Calculated properties

tetragonal FeTa<sub>3</sub>W<sub>2</sub> in P4/mmm, Cu at the Fe position (Cu<sub>Fe</sub>), on 1 of 4 sublattice sites by r2SCAN+rVV10 (remark: doubtful: it includes the strain energy of another functional's geometry) → substitutional energy 0.7 eV
MnNiS<sub>4</sub>, As at the S position (As<sub>S</sub>) (next to 1 Mn and 2 Ni) in a sheet, on 1 of 24 sublattice sites by MACE-MPA-0+D3(BJ) (machine-learned potential) → substitutional energy 0.7 eV
GdFeO3-type LaO<sub>3</sub>Ti, Cl at the O position (Cl<sub>O</sub>) (4-fold site), on 1 of 24 sublattice sites by r2SCAN+D3(BJ)-ATM (remark: doubtful: it includes the strain energy of another functional's geometry) → substitutional energy 5.2 eV
orthorhombic BaGePd<sub>3</sub> in Imma, Si at the Ge position (Si<sub>Ge</sub>), on 1 of 6 sublattice sites by PBEsol → substitutional energy -0.3 eV
eulytine (Bi<sub>4</sub>O<sub>12</sub>Si<sub>3</sub>), Mo at the Si position (Mo<sub>Si</sub>), on 1 of 6 sublattice sites by r2SCAN → substitutional energy 5.1 eV
monoclinic S<sub>8</sub>V<sub>5</sub> in C2/m, In at the vanadium position (In<sub>V</sub>) (site 3 of 3), on 1 of 10 sublattice sites by PBEsol → substitutional energy 2.8 eV
delta-Cr, substitutional Mg atom (Mg<sub>Cr</sub>) (14-fold site), on 1 of 32 sublattice sites by r2SCAN → substitutional energy 2.5 eV
cubic BaF<sub>2</sub>, Cs at the Ba position (Cs<sub>Ba</sub>), on 1 of 8 sublattice sites by PET-OMat-S (machine-learned potential) → substitutional energy 6.4 eV
orthorhombic BTa in Cmcm, Nb at the Ta position (Nb<sub>Ta</sub>), on 1 of 14 sublattice sites by HSE06 → substitutional energy 0.0 eV
triclinic MnS<sub>4</sub>Sb<sub>2</sub> in P-1, N at the S position (N<sub>S</sub>) (site 2 of 4), on 1 of 16 sublattice sites by TM (remark: not the ground state; doubtful: it includes the strain energy of another functional's geometry) → substitutional energy 1.5 eV
FeAsO4 in C2, Co substituting for Fe, 1 in 4 by SCAN+rVV10 (remark: doubtful: it includes the strain energy of another functional's geometry) → substitutional energy 1.4 eV
monoclinic Pb<sub>5</sub>S<sub>2</sub>SnTe<sub>4</sub> in Pm, Na at the Pb position (Na<sub>Pb</sub>) (site 3 of 5), on 1 of 10 sublattice sites by LDA (remark: doubtful: it includes the strain energy of another functional's geometry) → substitutional energy -0.7 eV
orthorhombic AgGe<sub>3</sub>La<sub>2</sub>Zn<sub>4</sub> in C222, In at the Ge position (In<sub>Ge</sub>) (4-fold site), on 1 of 9 sublattice sites by HSE06 (remark: doubtful: it includes the strain energy of another functional's geometry) → substitutional energy 0.0 eV
tetragonal AuIn<sub>2</sub>Ti in P4/mmm, Pb at the In position (Pb<sub>In</sub>), on 1 of 16 sublattice sites by HSE06 → substitutional energy 0.7 eV
tetragonal AgCl<sub>3</sub>Cs in I4/mmm, K at the Cs position (K<sub>Cs</sub>), on 1 of 6 sublattice sites by HSE06 → substitutional energy 0.4 eV
Nb3Ni5Sb5 in P1, Ti substituting for Nb (site 1 of 2), 1 in 6 by r2SCAN → substitutional energy -0.4 eV